Computed values

r2SCAN run on BaRu2Ga3 (Cmcm) finished: (ρλ)_max (worst transport axis) = 26.3 ×10⁻¹⁶ Ω m²